{"compound": "PbSnSTe", "space_group": "P4/mmm", "method": "DFT (LDA)", "mean atomic volume [Å^3/atom]": 28.1}